{"formula": "amorphous In2O3", "case": "O atom (neighbours In at 2.10 Å (which has 5 O), In at 2.25 Å (6 O), In at 2.25 Å (6 O), In at 2.30 Å (6 O)), no defects, quench #1, broadening = 1 eV, energy calibrated to expt. ZnO peak", "xc": "r2SCAN with half a core hole", "remark": "such values missed their lab check; a learned potential made the glass", "onset of the O K-edge absorption (where the cross-section reaches 0.25 Mb) [eV]": 531.45, "centroid of the O K-edge absorption (over 528 to 548 eV) [eV]": 537.97, "peak energy of the O K-edge absorption (1st of 2 peaks) [eV]": 533.4, "peak energy of the O K-edge absorption (2nd of 2 peaks) [eV]": 536.7}
{"formula": "wurtzite AlN", "sg": "P63mc", "case": "B on Al's site next to a vacancy of Al, charge 0, spin 3/2, about C1 symmetry, nucleus: Al with 4 N at 1.86 to 1.93 Å, 3.57 Å from the atom with the most spin", "xc": "DD-PBE0 on HSE06 geometries", "remark": "the isotropic part lacks core polarization", "isotropic ²⁷Al hyperfine coupling a [MHz]": -8.69, "axial ²⁷Al hyperfine coupling b (A∥ = a + 2b) [MHz]": 0.38}
{"formula": "zinc-blende InP", "sg": "F-43m", "case": "Pd_{i}", "xc": "HSE", "distance from the Pd atom to its nearest neighbour, P (charge +1) [Å]": 2.40, "distance from the Pd atom to its nearest neighbour, P (charge 0) [Å]": 2.46}
{"formula": "reaction Ru(Me-amd)(CO)2* → Ru(CO)2* + Me-amd* on Al-terminated RuAl(100)", "case": "Me-amd: N,N'-dimethylacetamidinate", "xc": "harmonic transition-state theory on RPBE//rev-vdW-DF2", "remark": "no saddle, as the path falls straight to the products", "log10 of the forward rate constant in s⁻¹ (200 °C)": 13.0, "log10 of the forward rate constant in s⁻¹ (300 °C)": 13.1, "log10 of the forward rate constant in s⁻¹ (400 °C)": 13.1, "log10 of the backward rate constant in s⁻¹ (300 °C, per site at unit coverages)": -1.9}
{"formula": "amorphous SiO2 with 4.1 OH/nm²", "case": "reaction O-SiMe(OMe)2* + H2O → O-SiMe(OH)(OMe)* + MeOH (co-reactant's ligand exchange; following O-H* + SiMe(OMe)3 → O-SiMe(OMe)2* + MeOH; the grafted Si is bonded to one O of the surface), surface supercell of 1.45 nm²", "xc": "HSE06-D3(BJ)//r2SCAN+rVV10", "remark": "r2SCAN+rVV10 missed its lab check on barriers; one patch of a glass that a learned potential made", "activation barrier (from the adsorbed state) [eV]": 1.16, "transition-state energy (relative to the separated reactants) [eV]": 0.66, "reverse barrier (from the adsorbed products) [eV]": 0.90}
{"formula": "GaEt3 adsorbed on bare Si0.5Ge0.5(100), with buckled dimers (p(2×2))", "case": "coverage 0.82 per nm², reacted: split into GaC4H10 (on Ge) and C2H5 (on Si), 1 Ga-C bond opened", "xc": "HSE06-D3//r2SCAN+rVV10", "remark": "the same calculation in r2SCAN+rVV10 missed its lab check; one random arrangement of the alloy; other products may be lower", "reactive adsorption energy from the gas (negative if exothermic) [eV]": -3.10}
{"formula": "short-circuited WN(0001)/Pca2_1-ZrO2(001)/WN(0001) heterostructure with each electrode terminated by its W plane", "case": "NiAs-structure WN strained onto a film of 8 cation planes, atomically abrupt contacts, single-domain state, zero of polarization at cubic fluorite, plane numbering follows the polarization direction", "xc": "r2SCAN+rVV10", "remark": "not checked against measurements; the electrode is strained by up to 6.8%", "mean cation Bader charge in cation plane 1 [e]": 2.50, "mean cation Bader charge in cation plane 2 [e]": 2.67, "mean cation Bader charge in cation plane 3 [e]": 2.68, "mean cation Bader charge in cation plane 4 [e]": 2.68, "mean cation Bader charge in cation plane 5 [e]": 2.68, "mean cation Bader charge in cation plane 6 [e]": 2.68}
{"formula": "chlorinated (-111)-oriented slab of monoclinic HfO2 with 9.2 × 10¹⁴ chlorine atoms per cm²", "case": "reaction Hf(acac)4* → Hf vacancy + Hf(acac)4(g) at a top Hf atom (originally bonded to 4 O and 3 Cl), cell area 1.31 nm²", "xc": "r2SCAN+rVV10", "remark": "not checked against measurements; a state may be metastable; crowded by its periodic images; includes the strain of a crowded layer; may include a rearrangement of the surface", "desorption energy of the etch product [eV]": 1.88}
{"formula": "gaseous AlH2(NMe3)⁺", "case": "singlet, cation of: dihydrido(trimethylamine)aluminium", "xc": "ωB97X-D3(BJ)", "Hirshfeld charge on the Al atom [e]": 0.66, "Hirshfeld charge on each lone H on the central Al [e]": -0.12, "Hirshfeld charge on the trimethylamine ligand [e]": 0.57}
{"formula": "the fourth transition state in the aqueous cleavage of the Zr-O bond of ZrF3-OZr(OH)3 (a cluster model of ZrO2) by H3PO4", "case": "3 further explicit waters, etchant at 1 mol/L, a path on which the metal first binds the new group; at this point: Zr-O breaks", "xc": "B3LYP-D4/C-PCM", "Zr-O distance (bond to the leaving group) [Å]": 3.353, "magnitude of the imaginary frequency [cm-1]": 70}
{"formula": "amorphous In-Ga-Zn oxide (In:Ga:Zn = 3:1:1)", "case": "O atom (bonded to 1 In, 1 Ga and 1 Zn at 1.80 to 2.17 Å), defect-free, quenched sample 4", "xc": "HSE06 on r2SCAN geometries", "remark": "such values missed their lab check; a learned potential made the glass", "quadrupole coupling C_Q of ¹⁷O [MHz]": 4.95}
{"formula": "amorphous Ga-Zn oxide (Ga:Zn = 1:5)", "case": "O atom (bonded to 4 Zn; 3.80 Å from the defect) at interstitial H (charge +1; as a hydroxyl; nearest metals Ga at 2.3 Å, Zn at 2.6 Å, Ga at 2.7 Å, Zn at 2.9 Å and Zn at 3.1 Å)", "xc": "r²SCAN", "remark": "such values missed their lab check; a learned potential made the glass", "quadrupole coupling C_Q of ¹⁷O [MHz]": 2.80, "field-gradient asymmetry η": 0.63}
{"formula": "Cl-loss channel forming NiF⁻ in DEA to gaseous NiFCl", "xc": "B2GP-PLYP-D3(BJ)//ωB97X-D3(BJ)", "remark": "not checked against measurements; a ground state's spin is unsure", "thermochemical threshold energy at 0 K [eV]": 2.76}
{"formula": "amorphous In-Ga-Zn oxide (In:Ga:Zn = 10:1:1)", "case": "O atom (bonded to 3 In and 1 Ga; 2.86 Å from the defect) at an O vacancy holding one H (charge +1; as H on metal; the missing O was bonded to 4 In; nearest metals In at 2.0 Å, In at 2.3 Å, In at 2.6 Å, In at 2.7 Å and Ga at 3.4 Å)", "xc": "LAK on r2SCAN geometries", "remark": "such values missed their lab check; a learned potential made the glass", "quadrupole coupling C_Q of ¹⁷O [MHz]": 1.14}
{"formula": "the gas-phase dissociation Rh(NH2)(chd) → Rh(chd) + NH2", "case": "chd: 1,3-cyclohexadiene", "xc": "PBE0-D3(BJ)//ωB97X-D3(BJ)", "remark": "not checked against measurements", "bond dissociation energy at 0 K [eV]": 3.51}
{"formula": "single Cd adatom on free-standing monolayer h-BN containing a B monovacancy with its 3 edge atoms substituted by O", "xc": "r2SCAN+rVV10", "remark": "not checked against measurements", "barrier to pass through the sheet from where it lands [eV]": 4.52}
{"formula": "B2 AlNi", "sg": "Pm-3m", "case": "Rh_{Al}", "xc": "GGA-PBEsol", "remark": "not checked against measurements", "relaxation volume [Å³]": 1.1, "slope of the formation energy with tensile biaxial strain in the (001) plane [meV/%]": -8, "slope of the formation energy with tensile strain under uniaxial stress along [100] [meV/%]": -3}
{"formula": "gaseous InMe3(NH3)", "case": "name: amminetrimethylindium", "xc": "PBE0-D3(BJ)//ωB97X-D3(BJ)", "remark": "not checked against measurements; the ion is at best metastable; a dipole-bound anion wouldn't show in this basis", "adiabatic electron affinity (the anion is in loosely held pieces) [eV]": -0.18}
{"formula": "amorphous Al2O3 between TiN(001) electrodes with 5.2 more O per nm²", "case": "Al atom (bonded to 1 H at 1.68 Å and 3 O at 1.74 to 1.80 Å; bonded to the added H; 2.8 Å into the amorphous Al2O3 from the electrode's outer plane) at H on O's site (1.8 Å into the amorphous Al2O3 from the electrode's outer plane) in a stack", "xc": "LAK ΔSCF on r2SCAN geometries", "remark": "atoms' shifts narrowly missed their lab check; one small model of the interface; the stack has a lower, rebuilt form; the frozen core made Al's shifts 12% off in test molecules", "core-level Al 2p binding-energy shift (relative to the same atom without the defect) [eV]": 0.08}
{"formula": "a-Si3N4 surface bearing 4.3 NH2 groups and 4.3 NH groups per nm²", "case": "reaction C4H7O2* + H* → C3H8 + CO2* at a full inhibitor layer of butanoic acid (bound by nPrCOOH + NH2* → C4H7O2* + NH3; 4.3 per nm²), supercell area of 1.16 nm²", "xc": "transition-state theory on ωB97M-V//r2SCAN+rVV10", "remark": "r2SCAN+rVV10 missed its lab check on layers' densities and losses; its edge-sharing tetrahedra may be unusually reactive; one patch of a glass that a learned potential made; the loss may only thin the layer; the slab has a lower form", "log10 of the net rate per site in s⁻¹, ignoring competing reactions (150 °C)": -33.0, "log10 of the net rate per site in s⁻¹, ignoring competing reactions (250 °C)": -24.2, "log10 of the net rate per site in s⁻¹, ignoring competing reactions (350 °C)": -18.1, "log10 of the net rate per site in s⁻¹, ignoring competing reactions (450 °C)": -13.8}
{"formula": "Si dangling bond (backed by two Si and one O) with B in place of the Si near the interface of La-doped HfO2/SiO2 on Si(001)", "case": "at a depth of 0.4 Å in Si, measured from interface 4 between its lower (001) face and SiO2", "xc": "HSE", "remark": "one site in one model", "net spin moment (charge state 0) [μB]": 0.00, "length of the B atom's shortest bond, to O (charge state 0) [Å]": 1.351, "intrinsic atomic orbital (IAO) charge of the B atom (charge state 0) [e]": 0.05}
{"formula": "an extra B atom in amorphous Ti37Al27C36", "case": "relaxed from the largest voids, mean over sites", "xc": "PBEsol on r2SCAN geometries", "remark": "not checked against measurements; a learned potential made the glass; the glass settled further at some sites", "solution energy (against bulk B) [eV]": -0.08}
{"formula": "gas-phase reaction Ru(hfac)2(CO)2 → Ru(hfac)2(CO) + CO", "case": "hfac: hexafluoroacetylacetonato", "xc": "r2SCAN-D4//PBE0-D3(BJ)", "remark": "this method missed its lab check", "bond dissociation enthalpy at 298 K [kJ/mol]": 201.8}
{"formula": "gaseous Ru(CO)5", "case": "name: pentacarbonylruthenium", "xc": "binary-encounter-Bethe (BEB) theory on Hartree-Fock orbitals with an ωB97M-V threshold", "remark": "not checked against measurements; Hartree-Fock's electronic state may differ from DFT's", "total electron-impact ionization cross section at 70 eV [Å²]": 16.7, "total electron-impact ionization cross section at 100 eV [Å²]": 17.2, "total electron-impact ionization cross section at 200 eV [Å²]": 14.9, "total electron-impact ionization cross section at 500 eV [Å²]": 9.35, "total electron-impact ionization cross section at 1000 eV [Å²]": 5.83}